First-principles data

crystal & space group & case & functional & density of electronic states g(E) within roughly 0.4 eV on either side of the Fermi level [states/eV per atom] \\
\hline
Ag₃Sn & No. 194 & neutral N in an interstitial position (Nᵢ), 24-atom cell & PBEsol & 0.283 \\